Computed values

PET-OMat-S (machine-learned potential) predicts that triclinic Ag2HgBr2I2 [P1] has a lowest ω_opt(Γ) (< 0 if imaginary) of 26.00 cm^-1.
PBEsol predicts that InGa3P2As2 [R3m] has a lowest ω_opt(Γ) (< 0 if imaginary) of 41.17 cm^-1, a lattice thermal conductivity (κxx + κyy + κzz)/3 at 300 K of 17.01 W m⁻¹ K⁻¹, a κL perpendicular to c at 300 K of 19.49 W m⁻¹ K⁻¹ and a directionally averaged lattice thermal conductivity at 300 K without isotope scattering of 17.27 W m⁻¹ K⁻¹.
LDA gives monoclinic BClBrI [P2_1/m] (at 1 GPa) a lowest ω_opt(Γ) (< 0 if imaginary) of 33.94 cm^-1.
HSE06 gives tetragonal YNiHgGe2 [I-4m2] a lowest ω_opt(Γ) (< 0 if imaginary) of 33.33 cm^-1.
PET-OMAD-S (machine-learned potential) predicts that rhombohedral La2Ge2Se [R-3m] has a lowest ω_opt(Γ) (< 0 if imaginary) of 80.69 cm^-1.
r²SCAN gives rhombohedral Ba2CaZn3O3S3 [R3] (-4.5% biaxial strain in the (0001) plane, other dimensions held) a lowest ω_opt(Γ) (< 0 if imaginary) of 65.11 cm^-1, a direction-averaged optical dielectric constant of 4.708, a n∞ (orientational average) of 2.170 and a linear birefringence (e-ray index minus o-ray index) of -0.178.
SevenNet-0 (machine-learned potential) gives Ir2ZnAl [P4/mmm] a lowest ω_opt(Γ) (< 0 if imaginary) of 77.59 cm^-1.
Tersoff (force field) predicts that Ge3Si [Pmma] has a lowest ω_opt(Γ) (< 0 if imaginary) of 101.4 cm^-1.
HSE06 gives trigonal Y3GaAl2N6 [P3m1] a lowest ω_opt(Γ) (< 0 if imaginary) of 44.08 cm^-1.
sX-LDA predicts that zinc-blende BeS [F-43m] (+2% biaxial strain in the (110) plane, other dimensions held) has a lowest ω_opt(Γ) (< 0 if imaginary) of 550.6 cm^-1.
r²SCAN predicts that orthorhombic ordered Hg0.2Zn0.8S0.8Se0.2 [Imm2] has a lowest ω_opt(Γ) (< 0 if imaginary) of 27.19 cm^-1, a lattice thermal conductivity (κxx + κyy + κzz)/3 at 300 K of 3.093 W m⁻¹ K⁻¹ and a directionally averaged lattice thermal conductivity at 300 K without isotope scattering of 3.194 W m⁻¹ K⁻¹.
PBEsol predicts that tetragonal ordered In0.5Ga0.125Al0.375P [I-4m2] has a lowest ω_opt(Γ) (< 0 if imaginary) of 53.26 cm^-1.
r²SCAN gives cubic TaCu3 [Pm-3m] (on the lattice of VCu3) a lowest ω_opt(Γ) (< 0 if imaginary) of 128.7 cm^-1.
PBEsol predicts that tetragonal Sr4ZnIn [P4/mmm] (+1.2% uniaxial strain along [001]) has a lowest ω_opt(Γ) (< 0 if imaginary) of 34.11 cm^-1.
HSE06+D3 predicts that γ-GaSe (+1.6% uniaxial strain along [11-20]) has a lowest ω_opt(Γ) (< 0 if imaginary) of 58.15 cm^-1.
BEEF-vdW gives trigonal GaSb3N3As [P3m1] a lowest ω_opt(Γ) (< 0 if imaginary) of 10.82 cm^-1.
HSE06 gives cubic Rh3Ir [Pm-3m] (-3% uniaxial strain along [001]) a lowest ω_opt(Γ) (< 0 if imaginary) of 154.6 cm^-1.
HSE06 gives La2Rh3Pt [R-3m] a lowest ω_opt(Γ) (< 0 if imaginary) of 69.81 cm^-1.
r²SCAN gives tetragonal ordered Cs0.25K0.25Rb0.5MgAs [I4mm] a lowest ω_opt(Γ) (< 0 if imaginary) of 61.72 cm^-1, a direction-averaged optical dielectric constant of 6.013 and a n∞ (orientational average) of 2.452.
PBEsol predicts that La2RuLi3 [R-3m] has a lowest ω_opt(Γ) (< 0 if imaginary) of 58.35 cm^-1.
PET-MAD-S 1.6 (machine-learned potential) predicts that monoclinic HfReSn2S8 [C2/m] has a lowest ω_opt(Γ) (< 0 if imaginary) of 50.62 cm^-1.
PBEsol predicts that cubic Ba2NiTeO6 [Fm-3m] (remark: not the ground state) has a lowest ω_opt(Γ) (< 0 if imaginary) of -27.30 cm^-1.
PBEsol predicts that orthorhombic Ca2SnO4 [Pbam] has a lowest ω_opt(Γ) (< 0 if imaginary) of 103.9 cm^-1, a lattice thermal conductivity (κxx + κyy + κzz)/3 at 300 K of 9.995 W m⁻¹ K⁻¹ and a directionally averaged lattice thermal conductivity at 300 K without isotope scattering of 10.15 W m⁻¹ K⁻¹.
SevenNet-l3i5 (machine-learned potential) gives Sr2AgAuNi2Si4 [C222] a lowest ω_opt(Γ) (< 0 if imaginary) of 47.66 cm^-1.